First-principles data

ordered PbZnS1.5Te0.5 (Amm2), constrained to the Pb2Cd2S3Te lattice
functional: r2SCAN
theoretical band gap: 0.99 eV

MnPt3Ni4 (P4/mmm), (001) in-plane biaxial strain of +1%, no out-of-plane cell relaxation
functional: HSE06
remark: not the ground state
theoretical band gap: 0.00 eV

C3Te2 (Cmce), pressure: 2 GPa
functional: r2SCAN+D3(BJ)
remark: doubtful
theoretical band gap: 0.00 eV

WCo3 (Pm-3n)
functional: HSE06
theoretical band gap: 0.00 eV